r2SCAN+rVV10 predicts that YNi$_{4}$Sn (Cmmm, #65) has a DOS within ~0.4 eV of E$_{F}$ of 0.756 states/eV per atom. HSE06 predicts that BaZn$_{3}$Ga (I4mm, #107) has a DOS within ~0.4 eV of E$_{F}$ of 0.472 states/eV per atom.